{"formula": "Rh2Sn", "sg": "Pnma, orthorhombic", "xc": "vdW-DF3-opt2", "D(E) averaged from about 0.4 eV below to about 0.4 eV above EF [states/eV per atom]": 0.744}
{"formula": "Zr6RhSn", "sg": "Pm-3, cubic", "case": "substitutional Cu on the Rh site (Cu_Rh), sublattice concentration 1/4", "xc": "DFT (r2SCAN)", "D(E) averaged from about 0.4 eV below to about 0.4 eV above EF [states/eV per atom]": 1.012}
{"formula": "Pt4CuAg", "sg": "I-4m2", "xc": "hybrid DFT (HSE06)", "remark": "doubtful", "D(E) averaged from about 0.4 eV below to about 0.4 eV above EF [states/eV per atom]": 0.258}
{"formula": "Magnéli phase Ti6O11", "xc": "r2SCAN+D3(BJ)", "D(E) averaged from about 0.4 eV below to about 0.4 eV above EF [states/eV per atom]": 0.428, "DOS spin polarization near EF [%]": 52.36, "maximum spin magnetic moment on a single atom [μB]": 0.389}